Within PBEsol+SOC, AsSeU (space group No. 129) is found to have a mean density of states in a window of roughly ±0.2 eV centred on EF of 1.476 states/eV per atom, a maximum local spin moment of 1.638 μ_B and a maximum on-site orbital magnetic moment (absolute value) of 2.171 μ_B. When it is measured, the ordered moment is 1.5 μB (ZrSiS type, for U).